First-principles data

Formula, Symmetry, System, Theory, Remark, Highest Γ-point phonon frequency [cm^-1]
Sn2Ag3Co3, R3m, -, MACE-MPA-0 (machine-learned potential), without LO-TO splitting, 200
pseudocubic cadmium indium selenide, -, -2.4% [100] uniaxial strain, DFT (PBEsol), without LO-TO splitting, 212
BiAgPCl, -, "nanosheet, biaxial in-plane strain ε = +2%", r2SCAN meta-GGA, without LO-TO splitting, 297
hcp titanium, -, "(0001) plane strained biaxially by -2.4%, remaining dimensions unchanged", r2SCAN meta-GGA, without LO-TO splitting, 198
fluorite-type nickel disilicide, -, +1.2% [001] uniaxial strain, PET-OMat-S (machine-learned potential), without LO-TO splitting, 300
CuPbPF, P4/mmm, -, PET-MAD-S 1.6 (machine-learned potential), without LO-TO splitting, 363
AlIn2As2Sb, Imm2, +1% [001] uniaxial strain, DFT-LDA, without LO-TO splitting, 333
D022 Al3Mo, -, -, SevenNet-l3i5 (machine-learned potential), without LO-TO splitting, 328